First-principles data

Calculations on InZr2S4 (#10) with r²SCAN yield a calculated density of 3.92 g/cm³, an energy above the convex hull of competing phases of 21 meV/atom, a cohesive energy of 5.17 eV atom⁻¹ and a total DOS at the Fermi energy of 0.36 per eV per atom. With HSE06, we obtain for Ca2ZnWO6 (#14) a theoretical E_gap of 4.70 eV. With r²SCAN, we obtain for antifluorite magnesium stannide (#225) (elements: metals) a minimum swap energy ΔE_swap over pairs of unlike atoms of 3.30 eV. Calculations on the (110) surface of Tl24CdZn7Cl40 (I-4m2) with r²SCAN yield a specific surface energy of 0.15 J m-2.